(001)-oriented polar orthorhombic HfO2 (space group Pca2_1) between short-circuited (111)-oriented aluminum electrodes, 8 cation planes thick, fcc Al strained to fit the film, abrupt single-domain model, polarization counted from cubic fluorite, at the interface that the polarization points away from by r2SCAN+rVV10 (remark: not checked against measurements; the electrode is strained by up to 7.3%) => interfacial O–Al contact density (O in the film, Al in the electrode) 7.6 per nm², d_min(O_film–Al_electrode) 1.79 angstrom, mean contact distance d(O_film–Al_electrode) 1.79 angstrom, interfacial Hf–Al contact density (Hf in the film, Al in the electrode) 22.9 per nm², d_min(Hf_film–Al_electrode) 3.43 angstrom, mean contact distance d(Hf_film–Al_electrode) 3.48 angstrom
Pca2_1 ZrO2(001) ferroelectric capacitor with RhAl(110) top and bottom electrodes in short circuit, 8 cation planes thick, CsCl-type RhAl strained to fit the film, abrupt single-domain model, polarization counted from cubic fluorite, at the interface that the polarization points toward by r2SCAN+rVV10 (remark: not checked against measurements; the film reconstructed here) => interfacial O–Al contact density (O in the film, Al in the electrode) 3.8 per nm², d_min(O_film–Al_electrode) 1.82 angstrom, mean contact distance d(O_film–Al_electrode) 1.91 angstrom, interfacial O–Rh contact density (O in the film, Rh in the electrode) 2.5 per nm², d_min(O_film–Rh_electrode) 2.15 angstrom, mean contact distance d(O_film–Rh_electrode) 2.19 angstrom
a shorted capacitor of tetragonal (P4mm) PbZr0.5Ti0.5O3 (001) between Al(001) electrodes, 17 cation planes thick, ending in PbO, ordered alloy, fcc Al strained to fit the film, abrupt single-domain model, at the interface that the polarization points away from by r2SCAN+rVV10 (remark: not checked against measurements; an electrode reconstructed) => interfacial O–Al contact density (O in the film, Al in the electrode) 6.3 per nm², d_min(O_film–Al_electrode) 1.72 angstrom, mean contact distance d(O_film–Al_electrode) 1.73 angstrom, interfacial Pb–Al contact density (Pb in the film, Al in the electrode) 6.3 per nm², d_min(Pb_film–Al_electrode) 3.17 angstrom, mean contact distance d(Pb_film–Al_electrode) 3.17 angstrom
slab of Pca2_1 Hf0.5Zr0.5O2(111) in contact on both sides with the (111) surface of short-circuited aluminum electrodes, 6 cation planes thick, ordered alloy, fcc Al strained to fit the film, abrupt single-domain model, polarization counted from cubic fluorite, at the interface that the polarization points away from by r2SCAN+rVV10 (remark: not checked against measurements) => interfacial O–Al contact density (O in the film, Al in the electrode) 6.6 per nm², d_min(O_film–Al_electrode) 1.81 angstrom, mean contact distance d(O_film–Al_electrode) 1.85 angstrom, interfacial Hf–Al contact density (Hf in the film, Al in the electrode) 11.0 per nm², d_min(Hf_film–Al_electrode) 3.32 angstrom, mean contact distance d(Hf_film–Al_electrode) 3.40 angstrom
Pca2_1 Hf0.5Zr0.5O2(001) ferroelectric capacitor with IrAl(110) top and bottom electrodes in short circuit, 8 cation planes thick, ordered alloy, CsCl-type IrAl strained to fit the film, abrupt single-domain model, polarization counted from cubic fluorite, at the interface that the polarization points toward by r2SCAN+rVV10 (remark: not checked against measurements) => interfacial O–Al contact density (O in the film, Al in the electrode) 3.8 per nm², d_min(O_film–Al_electrode) 1.83 angstrom, mean contact distance d(O_film–Al_electrode) 1.89 angstrom, interfacial O–Ir contact density (O in the film, Ir in the electrode) 2.5 per nm², d_min(O_film–Ir_electrode) 2.11 angstrom, mean contact distance d(O_film–Ir_electrode) 2.16 angstrom
short-circuited Al(111)/wurtzite Zn0.67Mg0.33O(0001)/Al(111) capacitor, 8 cation planes thick, ordered alloy with zigzag chains of the rarer cation, fcc Al strained to fit the film, single domain, at the interface that the polarization points away from by r2SCAN+rVV10 (remark: not checked against measurements; an electrode reconstructed; an interface reacted) => interfacial O–Al contact density (O in the film, Al in the electrode) 33.0 per nm², d_min(O_film–Al_electrode) 1.80 angstrom, mean contact distance d(O_film–Al_electrode) 1.83 angstrom, interfacial Zn–Al contact density (Zn in the film, Al in the electrode) 14.7 per nm², d_min(Zn_film–Al_electrode) 2.56 angstrom, mean contact distance d(Zn_film–Al_electrode) 2.68 angstrom
polar tetragonal (P4mm) KNbO3(001) slab between the (001) faces of two short-circuited aluminum electrodes, 17 cation planes thick, ending in KO, fcc Al strained to fit the film, abrupt single-domain model, at the interface that the polarization points away from by r2SCAN+rVV10 (remark: not checked against measurements; an electrode reconstructed) => interfacial O–Al contact density (O in the film, Al in the electrode) 6.3 per nm², d_min(O_film–Al_electrode) 1.74 angstrom, mean contact distance d(O_film–Al_electrode) 1.74 angstrom, interfacial K–Al contact density (K in the film, Al in the electrode) 31.7 per nm², d_min(K_film–Al_electrode) 3.19 angstrom, mean contact distance d(K_film–Al_electrode) 3.41 angstrom
Pca2_1 HfO2(001) ferroelectric capacitor with RhAl(110) top and bottom electrodes in short circuit, 8 cation planes thick, CsCl-type RhAl strained to fit the film, abrupt single-domain model, polarization counted from cubic fluorite, at the interface that the polarization points away from by r2SCAN+rVV10 (remark: not checked against measurements) => interfacial O–Al contact density (O in the film, Al in the electrode) 10.2 per nm², d_min(O_film–Al_electrode) 1.78 angstrom, mean contact distance d(O_film–Al_electrode) 1.89 angstrom, interfacial O–Rh contact density (O in the film, Rh in the electrode) 5.1 per nm², d_min(O_film–Rh_electrode) 2.20 angstrom, mean contact distance d(O_film–Rh_electrode) 2.26 angstrom
Pca2_1 Hf0.5Zr0.5O2(001) ferroelectric capacitor with CoAl(110) top and bottom electrodes in short circuit, 8 cation planes thick, ordered alloy, CsCl-type CoAl strained to fit the film, abrupt single-domain model, polarization counted from cubic fluorite, at the interface that the polarization points toward by r2SCAN+rVV10 (remark: not checked against measurements; the electrode is strained by up to 6.9%; the film reconstructed here) => interfacial O–Al contact density (O in the film, Al in the electrode) 2.5 per nm², d_min(O_film–Al_electrode) 1.92 angstrom, mean contact distance d(O_film–Al_electrode) 1.93 angstrom, interfacial O–Co contact density (O in the film, Co in the electrode) 5.0 per nm², d_min(O_film–Co_electrode) 2.02 angstrom, mean contact distance d(O_film–Co_electrode) 2.03 angstrom